According to DFT-r2SCAN, Y4ZnPSe2 (P2/m) has a number of 4d electrons per yttrium atom in filled states of 2.2, an E_F-referenced center of mass of the occupied Y 4d partial DOS of -2.58 eV, a number of 3d electrons per zinc atom in filled states of 9.9, an E_F-referenced center of mass of the occupied Zn 3d partial DOS of -7.22 eV, a number of 3p electrons per phosphorus atom in filled states of 4.0 and an E_F-referenced center of mass of the occupied P 3p partial DOS of -2.98 eV.

At the DFT-r2SCAN level, Sc2Hf2Zr3 (C2/m) shows a number of 3d electrons per scandium atom in filled states of 1.9, an E_F-referenced center of mass of the occupied Sc 3d partial DOS of -1.05 eV, a number of 5d electrons per hafnium atom in filled states of 3.0, an E_F-referenced center of mass of the occupied Hf 5d partial DOS of -1.30 eV, a number of 4d electrons per zirconium atom in filled states of 3.1 and an E_F-referenced center of mass of the occupied Zr 4d partial DOS of -1.28 eV.

At the DFT-r2SCAN level, La2AlGe (Amm2) shows a number of 5d electrons per lanthanum atom in filled states of 2.1, an E_F-referenced center of mass of the occupied La 5d partial DOS of -1.53 eV, a number of 4f electrons per lanthanum atom in filled states of 0.1, an E_F-referenced center of mass of the occupied La 4f partial DOS of -1.27 eV, a number of 3p electrons per aluminum atom in filled states of 2.0 and an E_F-referenced center of mass of the occupied Al 3p partial DOS of -1.82 eV.

At the DFT-r2SCAN level, GaZn₂Pd₄Zr (P4/mmm) shows a number of 4s electrons per gallium atom in filled states of 1.2, an E_F-referenced center of mass of the occupied Ga 4s partial DOS of -7.44 eV, a number of 4p electrons per gallium atom in filled states of 2.6 and an E_F-referenced center of mass of the occupied Ga 4p partial DOS of -3.80 eV.

At the r2SCAN+rVV10 level, RuN₃H₆OCl₃ (P2₁/c) shows a number of 4d electrons per ruthenium atom in filled states of 6.3, an occupied Ru 4d band centre relative to the VBM of -2.51 eV, a number of 2p electrons per oxygen atom in filled states of 3.9, an occupied O 2p band centre relative to the VBM of -7.00 eV, a number of 2p electrons per nitrogen atom in filled states of 3.7 and an occupied N 2p band centre relative to the VBM of -6.61 eV.

According to DFT-r2SCAN, τ-boride Ni₂₁Tm₂B₆ has a number of 5d electrons per thulium atom in filled states of 2.5, an E_F-referenced center of mass of the occupied Tm 5d partial DOS of -3.12 eV, a number of 3d electrons per nickel atom in filled states of 8.8, an E_F-referenced center of mass of the occupied Ni 3d partial DOS of -2.10 eV, a number of 2p electrons per boron atom in filled states of 2.8 and an E_F-referenced center of mass of the occupied B 2p partial DOS of -4.75 eV.

At the DFT-r2SCAN level, HgIn2F2 (I4/mmm) shows a number of 2p electrons per fluorine atom in filled states of 5.5 and an E_F-referenced center of mass of the occupied F 2p partial DOS of -6.44 eV.

According to r2SCAN+rVV10, Tc₃RbBr₁₀ (C2/m) has a number of 4p electrons per rubidium atom in filled states of 6.0, an occupied Rb 4p band centre relative to the VBM of -9.64 eV, a number of 4d electrons per technetium atom in filled states of 5.6, an occupied Tc 4d band centre relative to the VBM of -3.01 eV, a number of 4p electrons per bromine atom in filled states of 5.3 and an occupied Br 4p band centre relative to the VBM of -2.44 eV.

According to DFT-r2SCAN, IrNiCrW (Pmmm) has a number of 5d electrons per tungsten atom in filled states of 4.9, an E_F-referenced center of mass of the occupied W 5d partial DOS of -3.39 eV, a number of 3d electrons per chromium atom in filled states of 5.1, an E_F-referenced center of mass of the occupied Cr 3d partial DOS of -2.21 eV, a number of 3d electrons per nickel atom in filled states of 8.7 and an E_F-referenced center of mass of the occupied Ni 3d partial DOS of -2.45 eV.

According to DFT-r2SCAN, FeMn₃ (Pmm2) has a number of 3d electrons per manganese atom in filled states of 5.7, an E_F-referenced center of mass of the occupied Mn 3d partial DOS of -2.83 eV, a number of 3d electrons per iron atom in filled states of 6.7 and an E_F-referenced center of mass of the occupied Fe 3d partial DOS of -2.70 eV.

According to DFT-r2SCAN, Rh₄DyB₄ (P4₂/nmc) has a number of 5d electrons per dysprosium atom in filled states of 2.0, an E_F-referenced center of mass of the occupied Dy 5d partial DOS of -3.62 eV, a number of 4d electrons per rhodium atom in filled states of 8.1, an E_F-referenced center of mass of the occupied Rh 4d partial DOS of -3.59 eV, a number of 2p electrons per boron atom in filled states of 2.4 and an E_F-referenced center of mass of the occupied B 2p partial DOS of -4.77 eV.

According to DFT-r2SCAN, In₂Zr₅Si₂ (Cmce) has a number of 4d electrons per zirconium atom in filled states of 3.1, an E_F-referenced center of mass of the occupied Zr 4d partial DOS of -1.78 eV, a number of 5s electrons per indium atom in filled states of 1.2, an E_F-referenced center of mass of the occupied In 5s partial DOS of -5.79 eV, a number of 5p electrons per indium atom in filled states of 2.3 and an E_F-referenced center of mass of the occupied In 5p partial DOS of -2.00 eV.